Computed values

rubidium chromium selenide Rb4CrSe4 (P4_2/nmc) | r²SCAN+rVV10 | number of 4p electrons per rubidium atom in filled states: 6.0 | centroid of the occupied Rb 4p PDOS (E_VBM = 0): -10.99 eV | number of 3d electrons per chromium atom in filled states: 4.8 | centroid of the occupied Cr 3d PDOS (E_VBM = 0): -2.26 eV | number of 4p electrons per selenium atom in filled states: 5.0 | centroid of the occupied Se 4p PDOS (E_VBM = 0): -1.70 eV
Cs4AuBr2Cl (P2/m) | r²SCAN+rVV10 shifted to the HSE06 gap | refractive index in the long-wavelength limit: 1.75 | electronic part of the relative permittivity (εel): 3.05 | refractive index at 589 nm: 1.80 | zero-frequency electronic birefringence Δn(0): 0.002 | birefringence Δn at 589 nm: 0.005 | Abbe number: 18
Mg2AsH (P21/m) | r²SCAN shifted to the HSE06 gap | computed offset of the absorption onset above the band gap: 0.23 eV | direct absorption edge (α = 10 μm⁻¹): 3.55 eV | 589 nm absorption coefficient due to k-conserving transitions: 0.00 per μm | theoretical maximum power conversion efficiency of a 0.5 μm thick solar cell from direct absorption: 7.0 %
Hf4Rh5Pt (C2/m) | r²SCAN | PDOS(EF) of hafnium 5d orbitals per eV per atom of Hf: 0.28 | PDOS(EF) of rhodium 4d orbitals per eV per atom of Rh: 0.26 | PDOS(EF) of platinum 5d orbitals per eV per atom of Pt: 0.14
BaSrAu2Ga2 (P-3m1) | r²SCAN | ε2^inter(3 eV): 2.3 | ε2^inter(5 eV): 6.0
Ca2SnO4 (Cmce) | r²SCAN shifted to the HSE06 gap | refractive index in the long-wavelength limit: 1.85 | electronic part of the relative permittivity (εel): 3.42 | refractive index at 589 nm: 1.88 | zero-frequency electronic birefringence Δn(0): 0.048 | birefringence Δn at 589 nm: 0.049 | Abbe number: 40
intermetallic La5Mg (P4/mmm) | r²SCAN | CIE 1976 lightness: 83 | CIELAB a*: 2 | CIELAB yellow-blue coordinate b*: -4 | metric chroma C*ab: 4
niobium manganese gallium carbide NbMnGaC (P-3m1) | r²SCAN | logarithmic derivative of the magnetic moment with respect to volume: 1.05 | bulk modulus: 165 GPa
intermetallic Ni4Cu9Al11 (Cmmm) | r²SCAN | mean Ni Bader volume: 19.1 Å^3 | mean Cu Bader volume: 16.0 Å^3 | mean Al Bader volume: 7.6 Å^3
La2MoC2 (Pnma) | r²SCAN | average volume per atom: 19.9 Å³ per atom
Ca3Au9Sb2 (Immm) | r²SCAN | Au–Au nearest-neighbor distance: 2.66 Å | shortest Au–Sb distance: 2.79 Å | shortest Ca–Au distance: 3.16 Å
intermetallic La2PdPtZn (P2_1/m) | r²SCAN | real relative permittivity (n² − k²) at 633 nm: -2.8 | optical dielectric constant (imaginary part, 633 nm): 12
intermetallic ScTiRu2 (Fm-3m) | r²SCAN (remark: metallic, and in good metals electrons carry most of the heat) | bulk modulus divided by modulus of rigidity: 2.24 | longitudinal speed of sound: 6.16 km/s | sound velocity vT (shear mode): 3.26 km/s | average sound speed v_avg: 3.64 km/s | Debye temperature (ΘD): 437 K | minimum lattice thermal conductivity κ_min: 1.1 W/m-K
titanium bismuth arsenide Ti2BiAs (P6_3/mmc) | r²SCAN | formation energy from the elements: -0.68 eV per atom
barium silver gold germanide Ba2AgAu4Ge3 (P-4m2) | r²SCAN | unscreened plasma frequency: 4.05 eV | rms electron group velocity at EF: 5.88 ×10⁵ m/s | figure of merit ρ0λ: 18.7 ×10⁻¹⁶ Ω m² | minimum unscreened plasma frequency: 3.04 eV | Drude plasma energy (maximum over directions): 4.47 eV | product of bulk resistivity and mean free path (ρ0λ) along the optimal axis: 15.0 ×10⁻¹⁶ Ω m²
lutetium chromium silicide LuCr2Si2 (I4/mmm) | r²SCAN | ε2^inter(0.5 eV): 7.8 | ε2^inter(0.75 eV): 27 | ε2^inter(1 eV): 25 | ε2^inter(1.25 eV): 18 | ε2^inter(1.5 eV): 13 | ε2^inter(2 eV): 26
magnesium cobalt boride MgCoB4 (Pbam) | r²SCAN | principal component of the electric field gradient at the magnesium site: -0.42 ×10²¹ V/m² | electric field gradient asymmetry η at the magnesium nucleus: 0.09 | Mg quadrupolar coupling magnitude: 2.02 MHz | highest nuclear quadrupole resonance frequency of magnesium: 0.604 MHz | principal component of the electric field gradient at the cobalt site: 8.06 ×10²¹ V/m² | electric field gradient asymmetry η at the cobalt nucleus: 0.25
intermetallic MgRhCu4 (F-43m) | r²SCAN | mean net atomic charge of Mg from Bader analysis: 1.63 e | mean net atomic charge of Rh from Bader analysis: -0.72 e | mean net atomic charge of Cu from Bader analysis: -0.23 e
Pr5Mg41 (I4/m) | r²SCAN | Fermi-level density of states: 0.31 per eV per atom
intermetallic Mg3Ag7In2 (I4/mmm) | r²SCAN | mean Mg Bader volume: 6.3 Å^3 | mean Ag Bader volume: 22.7 Å^3 | mean In Bader volume: 21.2 Å^3
intermetallic VFeNi2 (P4/mmm) | r²SCAN | ε2^inter(3 eV): 23 | ε2^inter(5 eV): 7.1
nickel cobalt sulfide Ni5CoS8 (F-43m) | r²SCAN | K0: 92 GPa
RbTlSiSeS2 (C2/m) | r²SCAN + SOC | spin splitting ΔEVB: 0.00 meV | linear-in-k valence-band spin-splitting parameter: 0.00 eV Å | conduction-band spin splitting Δc: 0.00 meV | CB spin-splitting coefficient α: 0.00 eV Å
rubidium palladium protactinium sulfide RbPdPaS3 (Cmcm) | r²SCAN+rVV10 | mean net atomic charge of Rb from Bader analysis: 0.82 e | mean net atomic charge of Pd from Bader analysis: -0.03 e | mean net atomic charge of Pa from Bader analysis: 2.23 e | mean net atomic charge of S from Bader analysis: -1.01 e